Computed values

Task: estimate the LAK ΔSCF on r²SCAN geometries result for a W atom (bonded to 12 W at 2.61 to 3.30 Å; 3.4 Å from the defect's centre; 1.5 Å into the electrode from the electrode's outer plane that the polarization points towards) at Al on W's site (0.6 Å outside the electrode's outer plane that the polarization points towards) in a stack of orthorhombic Hf0.5Zr0.5O2 sandwiched between W(001) electrodes with 6.0 additional O atoms/nm² (remark: atoms' shifts narrowly missed their lab check; one small model of the interface; the stack has a lower, rebuilt form).
Answer: core-level W 4f binding-energy shift (relative to the same atom without the defect) 0.09 eV

Q: What does r²SCAN ΔSCF give for a W atom (bonded to 1 O at 2.16 Å, 1 Si at 2.61 Å and 8 W at 2.65 to 3.25 Å; 2.0 Å from the defect's centre; in the electrode's outer plane) at an O vacancy (1.7 Å into the amorphous SiO2 from the electrode's outer plane) in a stack of W(110)/a-SiO2/W(110) MIM structure with 1.8 added oxygen atoms per nm² (remark: atoms' shifts narrowly missed their lab check; one small model of the interface; the stack has a lower, rebuilt form)?
A: The core-level W 4f binding-energy shift (relative to the same atom without the defect) is -0.29 eV.

Q: What does PBEsol ΔSCF on r²SCAN geometries give for W on Hf's site next to Y on Zr's site in HfZrO4 in Pc (polar orthorhombic phase, Hf and Zr in alternate (001) planes, charge +1, atom: W with 7 O at 1.84 to 2.24 Å, part of the defect) (remark: such values missed their lab check, which had only other elements)?
A: The core-level W 4f binding-energy shift (relative to W on Hf's site at charge +2) is -0.20 eV.

Task: estimate the r²SCAN ΔSCF result for a W atom (bonded to 1 O at 2.04 Å and 10 W at 2.71 to 3.18 Å; bonded to the added O; 4.4 Å into the electrode from the electrode's other outer plane) at interstitial O (3.5 Å into the electrode from the electrode's outer plane) in a stack of (010)-oriented monoclinic HfO2 between (110)-oriented tungsten electrodes with an additional 5.6 oxygen atoms per square nanometre (remark: atoms' shifts narrowly missed their lab check; one small model of the interface).
Answer: core-level W 4f binding-energy shift (relative to the same atom without the defect) 0.19 eV

Q: What does PBEsol ΔSCF on r²SCAN geometries give for a pair made of a sulfur vacancy defect and tungsten incorporated on the molybdenum sublattice (Vac(S)–W(Mo)) in 2H-MoS2 in No. 194 (2H polytype, at the measured lattice, charge 0, atom: W with 5 S at 2.36 to 2.39 Å, part of the defect) (remark: such values missed their lab check, which had only other elements)?
A: The core-level W 4f binding-energy shift (relative to W on Mo's site at charge 0) is -0.11 eV.

Q: What does HSE06 ΔSCF on HSE06+D3(BJ) geometries give for a W atom (bonded to 5 Se at 2.49 to 2.53 Å and 2 W at 3.09 to 3.11 Å; 2.5 Å from the defect's centre; 3.1 Å into the monolayer WSe2 from the other interface) at a Se vacancy (charge 0; 1.6 Å into the monolayer WSe2 from the interface) in a stack of a-HfO2 on monolayer WSe2 (remark: atoms' shifts narrowly missed their lab check; one small model of the interface)?
A: The core-level W 4f binding-energy shift (relative to the mean line inside the monolayer WSe2 without the defect) is 0.10 eV.